Crystal  Symmetry  Theory  Result
ScBS3  R-3, #148  HSE06 hybrid DFT  theoretical smallest direct gap 2.42 eV
Rb3VSe4(011)  Pnma, #62  r²SCAN+rVV10  surface energy 0.30 J/m^2